Computed values

crystal	case	method	remark	⁷¹Ga quadrupole coupling constant (C_Q) [MHz]	asymmetry parameter of the nuclear quadrupole interaction
InGaZnO4 quenched into the amorphous state at 3 K ps⁻¹	Ga atom (bonded to 4 O; 3.76 Å from the defect) at an O vacancy holding one H (charge +1; as H on metal; the missing O was bonded to 2 In, 1 Ga and 1 Zn; nearest metals In at 2.1 Å, Zn at 2.2 Å, Ga at 2.2 Å, In at 2.8 Å and Ga at 3.3 Å)	DFT (r2SCAN)	such values missed their lab check; a learned potential made the glass; includes a lasting rearrangement of the glass	-15.4	0.73